Simulation summary

Calculations on BaAl2Si2O8 [R-3] with hybrid DFT (HSE06) yield a calculated electronic band gap of 6.98 eV.

With hybrid DFT (HSE06), we obtain for Ca<sub>3</sub>Rh<sub>2</sub>O<sub>6</sub> [C2/m, No. 12] a calculated electronic band gap of 3.33 eV.

Calculations on TaSe<sub>2</sub>Br<sub>2</sub> [C2/m, No. 12] (start: r²SCAN) with GW (G0W0@r2SCAN) yield a calculated electronic band gap of 1.73 eV.

With DFT (r2SCAN), we obtain for Pd<sub>3</sub>Be [I-42m, No. 121] a calculated electronic band gap of 0.00 eV.

Calculations on KTa<sub>4</sub>O<sub>8</sub>F<sub>5</sub> [C222<sub>1</sub>, No. 20] with hybrid DFT (HSE06) yield a calculated electronic band gap of 5.44 eV.

Calculations on Li<sub>2</sub>SbAsTe<sub>4</sub> [Cm, No. 8] with r2SCAN+rVV10 yield a calculated electronic band gap of 0.78 eV.

With HSE06+D3, we obtain for CdInGaS<sub>4</sub> [R3m, No. 160] a calculated electronic band gap of 1.45 eV. In the lab, CdInGaS4 (phase not stated) shows a band gap of 2.58 eV (single crystal, 20 K, indirect, optical absorption edge).

With r2SCAN+rVV10, we obtain for Mg<sub>3</sub>NCl<sub>3</sub> [Pm-3m, No. 221] a calculated electronic band gap of 3.17 eV.

With hybrid DFT (HSE06), we obtain for RbCa(N<sub>3</sub>)<sub>2</sub>Br [Cmmm, No. 65] a calculated electronic band gap of 4.88 eV.

Calculations on BiOAt [R-3m] with hybrid DFT (HSE06) yield a calculated electronic band gap of 1.69 eV.

With hybrid DFT (HSE06), we obtain for chalcopyrite ZnGeSb<sub>2</sub> [I-42d, No. 122] a calculated electronic band gap of 0.60 eV.

With r2SCAN+rVV10, we obtain for TiTa<sub>2</sub>Mo [Fm-3m, No. 225] a calculated electronic band gap of 0.00 eV.